Relaxed structures from a DFT study of Ru on Si's site at the perfect 60° dislocation in Si (Fd-3m)

They can include metastable forms and reference structures, such as a clean host or a free molecule. Learned potentials proposed many of the starting structures, and made any amorphous part.

The defect in the dipole's cell (RuSi575), relaxed in r2SCAN:
576
Lattice="18.2425 -18.9558 -1.0481 21.6862 18.9558 0.6063 0 0 15.3992" pbc="T T T"
Si 23.844 -0.382 -0.151
Si 17.634 -2.756 -0.057
Si 25.979 0.472 -0.135
Si 19.81 -16.195 0.001
Si 15.49 -15.432 0.043
Si 22.1 -15.399 0.016
Si 20.051 -6.714 0.049
Si 15.482 -3.595 0.006
Si 22.118 -3.547 -0.027
Si 24.326 -2.722 -0.002
Si 15.631 -13.08 0.118
Si 22.267 -13.03 0.065
Si 24.543 -12.267 0.109
Si 17.836 -12.245 0.077
Si 17.886 -9.886 0.098
Si 24.59 -9.871 0.108
Si 20.098 -9.079 0.077
Si 13.494 -6.835 0.139
Si 26.843 -6.643 0.127
Si 15.637 -5.949 0.083
Si 22.263 -5.915 0.051
Si 29.102 -3.302 0.148
Si 11.299 -3.181 0.138
Si 13.527 -9.153 0.166
Si 26.847 -9.071 0.169
Si 29.097 -5.756 0.191
Si 11.326 -9.892 0.329
Si 31.539 -2.644 0.344
Si 10.895 -0.932 0.329
Si 32.215 -0.337 0.442
Si 9.123 -6.143 0.469
Si 38.787 -0.421 0.507
Si 34.492 0.392 0.509
Si 6.913 -6.79 0.598
Si 9.143 -3.858 0.581
Si 4.99 -2.746 0.748
Si 34.966 2.725 0.691
Si 30.783 3.807 0.826
Si 33.013 6.761 0.856
Si 5.433 -0.41 0.961
Si 7.71 0.309 1.033
Si 1.138 0.418 0.967
Si 30.808 6.092 0.954
Si 8.398 2.62 1.128
Si 28.587 9.857 1.125
Si 29.022 1.055 1.221
Si 26.354 6.936 1.22
Si 10.845 3.288 1.341
Si 10.841 5.742 1.296
Si 13.086 9.057 1.317
Si 26.361 9.228 1.274
Si 24.295 13.079 1.34
Si 17.681 5.91 1.439
Si 24.276 5.942 1.381
Si 13.095 6.631 1.362
Si 19.89 6.711 1.436
Si 19.833 9.074 1.4
Si 15.343 9.858 1.375
Si 22.041 9.884 1.373
Si 22.091 12.244 1.39
Si 15.39 12.252 1.371
Si 17.662 13.02 1.41
Si 24.453 15.428 1.41
Si 15.639 2.722 1.504
Si 17.852 3.545 1.53
Si 17.828 15.389 1.457
Si 20.113 16.192 1.469
Si 22.458 2.79 1.612
Si 28.629 3.315 1.585
Si 24.656 3.617 1.617
Si 13.978 -0.466 1.677
Si 20.574 -0.387 1.748
Si 16.118 0.383 1.671
Si 27.224 -0.259 1.804
Si 22.757 0.437 1.77
Si 18.742 -15.394 1.94
Si 18.772 -3.553 1.883
Si 14.368 -2.822 1.924
Si 20.959 -2.738 1.877
Si 16.502 -16.233 1.963
Si 18.92 -13.034 1.993
Si 21.161 -12.232 1.991
Si 21.217 -9.862 2.002
Si 16.791 -9.091 2.028
Si 23.456 -9.071 2.022
Si 16.74 -6.737 2.007
Si 23.426 -6.687 1.987
Si 18.926 -5.916 1.966
Si 25.66 -5.867 2.029
Si 12.353 -3.929 2.041
Si 25.563 -3.475 1.952
Si 27.805 -2.585 2.01
Si 14.57 -12.258 2.051
Si 14.607 -9.922 2.084
Si 27.972 -9.921 2.112
Si 30.228 -6.622 2.139
Si 12.408 -6.218 2.114
Si 32.518 -5.885 2.244
Si 10.175 -9.224 2.284
Si 32.638 -3.499 2.279
Si 34.982 -2.761 2.343
Si 31.159 0.703 2.256
Si 10.195 -6.908 2.352
Si 35.485 -0.428 2.435
Si 5.861 -5.965 2.542
Si 8.124 -2.952 2.541
Si 37.757 0.384 2.45
Si 5.937 -3.637 2.641
Si 33.995 3.616 2.629
Si 31.82 2.908 2.657
Si 34.053 5.943 2.748
Si 10.848 -0.903 2.775
Si 2.185 -0.391 2.891
Si 4.476 0.407 2.93
Si 29.62 6.666 2.912
Si 8.569 -0.671 2.954
Si 4.948 2.745 2.988
Si 29.627 9.023 3.017
Si 7.297 3.465 3.056
Si 7.416 5.857 3.09
Si 27.316 6.09 3.112
Si 9.707 6.598 3.197
Si 11.961 9.9 3.223
Si 25.291 9.955 3.226
Si 12.156 2.622 3.323
Si 14.288 5.874 3.309
Si 16.523 6.689 3.349
Si 23.193 6.735 3.319
Si 16.481 9.069 3.31
Si 23.127 9.088 3.294
Si 18.719 9.86 3.325
Si 18.771 12.228 3.332
Si 25.335 12.278 3.256
Si 21.01 13.033 3.327
Si 14.407 3.491 3.389
Si 21.013 5.92 3.367
Si 21.186 15.394 3.383
Si 23.43 16.228 3.365
Si 12.692 0.301 3.503
Si 19.029 2.752 3.473
Si 26.117 3.037 3.509
Si 21.219 3.564 3.464
Si 17.234 -0.421 3.637
Si 19.399 0.405 3.636
Si 24.009 -0.3 3.708
Si 26.191 0.622 3.725
Ru 28.264 4.12 3.74
Si 15.488 -3.606 3.848
Si 22.145 -3.511 3.82
Si 11.219 -3.008 3.85
Si 17.637 -2.766 3.796
Si 24.368 -2.676 3.845
Si 19.811 -16.192 3.852
Si 15.44 -15.429 3.898
Si 22.097 -15.392 3.864
Si 22.266 -13.026 3.913
Si 17.83 -12.244 3.925
Si 17.886 -9.881 3.946
Si 20.101 -9.07 3.924
Si 20.061 -6.699 3.894
Si 15.63 -5.963 3.934
Si 22.278 -5.891 3.897
Si 15.618 -13.075 3.958
Si 24.541 -12.264 3.955
Si 24.589 -9.871 3.954
Si 13.515 -9.199 4.036
Si 26.846 -9.074 4.016
Si 13.498 -6.886 4.039
Si 26.839 -6.648 3.973
Si 29.09 -5.764 4.035
Si 29.084 -3.315 3.986
Si 11.304 -9.933 4.173
Si 31.502 -2.645 4.186
Si 32.038 -0.307 4.202
Si 9.129 -6.109 4.305
Si 34.383 0.41 4.324
Si 6.919 -6.774 4.428
Si 9.134 -3.808 4.402
Si 38.798 -0.427 4.359
Si 30.616 3.706 4.512
Si 5.015 -2.747 4.615
Si 34.889 2.738 4.551
Si 32.966 6.712 4.697
Si 1.127 0.423 4.81
Si 30.746 6.004 4.821
Si 5.534 -0.421 4.852
Si 7.88 0.289 4.971
Si 8.434 2.626 4.99
Si 28.587 9.867 4.964
Si 26.386 6.868 5.124
Si 26.377 9.18 5.127
Si 10.862 3.296 5.2
Si 10.847 5.747 5.151
Si 13.099 6.634 5.213
Si 13.087 9.059 5.168
Si 15.343 9.858 5.227
Si 22.043 9.884 5.227
Si 15.391 12.25 5.223
Si 22.093 12.245 5.244
Si 24.301 13.077 5.207
Si 15.63 2.725 5.348
Si 24.584 3.599 5.286
Si 17.678 5.907 5.288
Si 24.275 5.941 5.254
Si 19.89 6.708 5.287
Si 19.833 9.073 5.253
Si 17.663 13.016 5.26
Si 17.832 15.382 5.307
Si 24.469 15.429 5.276
Si 20.113 16.187 5.317
Si 22.404 2.773 5.371
Si 17.85 3.541 5.373
Si 13.85 -0.504 5.497
Si 16.019 0.376 5.503
Si 28.644 2.722 5.531
Si 20.576 -0.399 5.567
Si 22.745 0.427 5.566
Si 18.77 -3.564 5.732
Si 20.956 -2.748 5.722
Si 27.239 -0.338 5.718
Si 16.489 -16.23 5.799
Si 18.735 -15.397 5.784
Si 18.914 -13.037 5.841
Si 21.157 -12.237 5.84
Si 23.415 -6.7 5.836
Si 18.928 -5.924 5.814
Si 12.291 -3.744 5.804
Si 25.544 -3.505 5.803
Si 14.379 -2.814 5.76
Si 14.56 -12.283 5.9
Si 14.607 -9.955 5.939
Si 21.211 -9.868 5.851
Si 16.784 -9.097 5.875
Si 23.451 -9.081 5.87
Si 16.741 -6.741 5.854
Si 12.379 -6.071 5.929
Si 25.65 -5.889 5.878
Si 27.791 -2.654 5.869
Si 27.972 -9.916 5.962
Si 30.227 -6.614 5.989
Si 10.225 -9.16 6.127
Si 32.516 -5.873 6.089
Si 32.637 -3.481 6.119
Si 10.213 -6.855 6.192
Si 34.983 -2.756 6.183
Si 35.452 -0.418 6.24
Si 31.368 0.615 6.24
Si 37.74 0.387 6.277
Si 5.882 -5.966 6.393
Si 8.189 -2.954 6.411
Si 5.985 -3.633 6.501
Si 31.589 2.937 6.522
Si 33.834 3.631 6.461
Si 29.111 0.714 6.603
Si 34.028 5.946 6.599
Si 2.163 -0.387 6.722
Si 4.436 0.419 6.74
Si 4.947 2.751 6.829
Si 29.692 6.817 6.781
Si 8.772 -0.729 6.91
Si 7.298 3.481 6.896
Si 7.415 5.868 6.935
Si 29.69 9.122 6.854
Si 27.492 6.146 7.026
Si 9.707 6.605 7.046
Si 23.135 9.09 7.146
Si 11.961 9.906 7.073
Si 25.314 9.921 7.085
Si 25.358 12.257 7.108
Si 12.161 2.592 7.181
Si 14.406 3.482 7.242
Si 27.55 3.865 7.234
Si 14.286 5.867 7.161
Si 21.013 5.915 7.219
Si 16.52 6.685 7.199
Si 23.189 6.738 7.178
Si 16.479 9.065 7.16
Si 18.715 9.858 7.176
Si 18.767 12.226 7.183
Si 21.005 13.03 7.177
Si 21.179 15.391 7.231
Si 23.414 16.233 7.208
Si 19.04 2.753 7.31
Si 25.535 2.775 7.288
Si 21.238 3.559 7.292
Si 17.234 -0.414 7.45
Si 12.759 0.277 7.425
Si 23.824 -0.406 7.543
Si 19.414 0.404 7.462
Si 17.633 -2.758 7.638
Si 25.963 0.429 7.554
Si 19.811 -16.193 7.696
Si 15.408 -15.429 7.721
Si 22.101 -15.399 7.713
Si 20.043 -6.722 7.746
Si 22.256 -5.926 7.748
Si 15.482 -3.596 7.702
Si 22.107 -3.56 7.67
Si 24.316 -2.744 7.696
Si 15.608 -13.082 7.811
Si 22.267 -13.031 7.763
Si 17.82 -12.251 7.771
Si 24.543 -12.269 7.807
Si 17.875 -9.891 7.794
Si 24.589 -9.873 7.806
Si 20.089 -9.086 7.774
Si 13.495 -6.835 7.835
Si 26.84 -6.648 7.825
Si 15.638 -5.95 7.779
Si 11.299 -3.181 7.836
Si 13.527 -9.154 7.861
Si 26.846 -9.074 7.868
Si 29.094 -5.76 7.892
Si 29.093 -3.306 7.852
Si 11.327 -9.887 8.026
Si 31.537 -2.642 8.05
Si 10.896 -0.932 8.026
Si 9.125 -6.148 8.168
Si 38.786 -0.421 8.203
Si 32.241 -0.34 8.16
Si 34.498 0.396 8.211
Si 6.912 -6.792 8.288
Si 9.145 -3.861 8.278
Si 4.992 -2.747 8.444
Si 34.845 2.747 8.359
Si 30.748 3.828 8.578
Si 33.002 6.763 8.559
Si 5.435 -0.411 8.659
Si 7.712 0.309 8.731
Si 1.136 0.421 8.663
Si 30.789 6.115 8.679
Si 8.403 2.619 8.829
Si 28.593 9.856 8.82
Si 29.04 0.879 8.99
Si 10.85 3.289 9.042
Si 10.841 5.743 8.996
Si 26.433 6.812 9.008
Si 13.085 9.059 9.017
Si 26.393 9.133 8.994
Si 24.298 13.076 9.04
Si 28.628 3.138 9.133
Si 17.679 5.91 9.136
Si 24.291 5.936 9.097
Si 13.095 6.632 9.062
Si 19.888 6.709 9.135
Si 19.834 9.073 9.1
Si 15.341 9.859 9.074
Si 22.043 9.883 9.075
Si 22.093 12.242 9.09
Si 15.388 12.254 9.07
Si 17.66 13.021 9.109
Si 24.456 15.427 9.109
Si 15.645 2.726 9.197
Si 17.86 3.546 9.217
Si 24.463 3.584 9.214
Si 17.828 15.39 9.155
Si 20.112 16.192 9.167
Si 22.317 2.748 9.263
Si 13.984 -0.456 9.373
Si 20.546 -0.412 9.441
Si 16.125 0.388 9.367
Si 27.158 -0.313 9.525
Si 22.721 0.406 9.459
Si 16.474 -16.23 9.628
Si 18.724 -15.395 9.62
Si 18.759 -3.566 9.581
Si 14.381 -2.807 9.622
Si 20.944 -2.76 9.575
Si 18.912 -13.036 9.686
Si 21.155 -12.238 9.686
Si 21.209 -9.87 9.699
Si 16.787 -9.097 9.727
Si 23.449 -9.082 9.72
Si 16.734 -6.743 9.705
Si 23.414 -6.702 9.686
Si 18.919 -5.927 9.664
Si 25.649 -5.889 9.728
Si 12.367 -3.906 9.74
Si 25.539 -3.505 9.654
Si 27.78 -2.622 9.72
Si 14.562 -12.262 9.75
Si 14.602 -9.925 9.783
Si 27.971 -9.921 9.812
Si 30.227 -6.621 9.841
Si 12.433 -6.189 9.814
Si 32.518 -5.885 9.944
Si 10.23 -9.164 9.992
Si 32.639 -3.499 9.981
Si 34.983 -2.759 10.04
Si 31.194 0.692 9.994
Si 10.227 -6.863 10.055
Si 35.493 -0.427 10.135
Si 37.759 0.384 10.147
Si 5.864 -5.965 10.238
Si 8.127 -2.953 10.238
Si 5.94 -3.637 10.338
Si 33.941 3.614 10.35
Si 31.743 2.932 10.436
Si 10.85 -0.897 10.472
Si 34.042 5.944 10.454
Si 2.184 -0.388 10.586
Si 4.476 0.406 10.628
Si 8.571 -0.67 10.652
Si 4.95 2.744 10.685
Si 29.707 6.826 10.656
Si 29.692 9.129 10.72
Si 7.299 3.465 10.754
Si 7.416 5.857 10.789
Si 27.539 6.058 10.923
Si 9.707 6.598 10.897
Si 11.96 9.9 10.924
Si 25.305 9.939 10.912
Si 25.342 12.266 10.946
Si 12.165 2.625 11.024
Si 14.288 5.875 11.008
Si 16.521 6.688 11.047
Si 23.188 6.73 11.02
Si 16.481 9.068 11.008
Si 23.133 9.085 10.991
Si 18.717 9.859 11.023
Si 18.77 12.228 11.03
Si 21.009 13.034 11.024
Si 14.419 3.493 11.091
Si 27.635 3.74 11.149
Si 21.007 5.917 11.066
Si 21.187 15.395 11.08
Si 23.428 16.233 11.058
Si 12.697 0.304 11.202
Si 19.009 2.749 11.177
Si 25.559 2.8 11.163
Si 21.19 3.56 11.172
Si 17.231 -0.422 11.337
Si 19.395 0.402 11.338
Si 23.922 -0.388 11.415
Si 26.084 0.491 11.445
Si 19.802 -16.19 11.536
Si 15.492 -3.6 11.549
Si 22.111 -3.552 11.522
Si 17.639 -2.765 11.497
Si 15.459 -15.431 11.582
Si 22.091 -15.393 11.556
Si 22.262 -13.027 11.61
Si 17.83 -12.249 11.623
Si 17.88 -9.888 11.646
Si 20.094 -9.083 11.624
Si 20.047 -6.717 11.595
Si 15.639 -5.955 11.636
Si 22.261 -5.92 11.599
Si 11.224 -2.998 11.551
Si 24.326 -2.737 11.55
Si 15.62 -13.077 11.655
Si 24.539 -12.266 11.654
Si 24.587 -9.873 11.654
Si 13.538 -9.181 11.743
Si 26.844 -9.076 11.717
Si 13.511 -6.871 11.741
Si 26.836 -6.651 11.676
Si 29.087 -5.765 11.739
Si 29.079 -3.314 11.696
Si 11.332 -9.904 11.883
Si 31.504 -2.65 11.889
Si 32.059 -0.317 11.933
Si 9.135 -6.096 12.008
Si 34.399 0.405 12.03
Si 6.921 -6.755 12.133
Si 9.138 -3.798 12.104
Si 38.8 -0.425 12.057
Si 34.921 2.731 12.236
Si 5.016 -2.749 12.313
Si 30.798 3.784 12.447
Si 33.009 6.744 12.418
Si 1.127 0.424 12.507
Si 30.797 6.082 12.54
Si 5.535 -0.423 12.551
Si 7.88 0.288 12.67
Si 8.434 2.626 12.689
Si 28.595 9.893 12.668
Si 26.415 6.87 12.807
Si 26.387 9.18 12.816
Si 10.864 3.297 12.9
Si 10.847 5.747 12.851
Si 24.292 5.948 12.942
Si 13.099 6.633 12.914
Si 13.087 9.058 12.868
Si 15.344 9.856 12.926
Si 22.041 9.884 12.921
Si 15.392 12.247 12.922
Si 22.093 12.245 12.939
Si 24.298 13.085 12.888
Si 17.675 5.907 12.987
Si 19.883 6.707 12.984
Si 19.832 9.073 12.95
Si 17.664 13.016 12.958
Si 17.833 15.383 13.004
Si 24.468 15.435 12.966
Si 20.114 16.189 13.014
Si 15.639 2.727 13.058
Si 22.324 2.762 13.117
Si 28.72 3.045 13.111
Si 17.861 3.542 13.092
Si 24.469 3.597 13.079
Si 13.853 -0.5 13.199
Si 16.022 0.378 13.207
Si 20.56 -0.409 13.276
Si 22.722 0.417 13.283
Si 18.765 -3.567 13.436
Si 20.949 -2.756 13.427
Si 27.257 -0.294 13.437
Si 16.509 -16.232 13.489
Si 18.747 -15.398 13.479
Si 18.918 -13.037 13.54
Si 21.159 -12.237 13.54
Si 23.417 -6.698 13.538
Si 18.928 -5.926 13.517
Si 12.295 -3.737 13.505
Si 25.549 -3.496 13.507
Si 14.383 -2.81 13.462
Si 14.587 -12.275 13.607
Si 14.62 -9.949 13.646
Si 21.212 -9.868 13.551
Si 16.793 -9.093 13.58
Si 23.452 -9.08 13.572
Si 16.743 -6.739 13.558
Si 12.386 -6.062 13.631
Si 25.653 -5.882 13.58
Si 27.796 -2.621 13.576
Si 27.971 -9.917 13.662
Si 30.228 -6.616 13.689
Si 10.235 -9.144 13.832
Si 32.518 -5.878 13.788
Si 32.641 -3.49 13.819
Si 10.22 -6.842 13.895
Si 34.985 -2.76 13.882
Si 35.461 -0.423 13.946
Si 31.348 0.652 13.933
Si 37.748 0.386 13.979
Si 5.88 -5.962 14.099
Si 8.187 -2.951 14.113
Si 5.984 -3.63 14.206
Si 29.078 0.945 14.174
Si 34.008 3.621 14.207
Si 31.83 2.924 14.292
Si 34.068 5.946 14.309
Si 2.163 -0.386 14.42
Si 4.435 0.418 14.439
Si 4.94 2.751 14.525
Si 29.702 6.853 14.488
Si 8.771 -0.727 14.611
Si 7.294 3.48 14.594
Si 7.413 5.867 14.634
Si 29.697 9.15 14.558
Si 27.493 6.192 14.729
Si 9.705 6.604 14.746
Si 25.298 9.958 14.749
Si 23.131 9.093 14.84
Si 11.961 9.904 14.773
Si 25.348 12.283 14.792
Si 12.16 2.592 14.883
Si 14.405 3.482 14.945
Si 14.286 5.867 14.862
Si 21.008 5.917 14.914
Si 16.52 6.684 14.9
Si 23.18 6.739 14.861
Si 16.479 9.064 14.86
Si 18.716 9.859 14.874
Si 18.768 12.227 14.882
Si 21.005 13.032 14.874
Si 21.178 15.392 14.93
Si 23.415 16.232 14.904
Si 19.055 2.757 15.046
Si 25.604 2.831 15.014
Si 27.621 3.925 14.97
Si 12.758 0.276 15.127
Si 21.256 3.565 15.058
Si 17.236 -0.412 15.157
Si 19.416 0.406 15.175
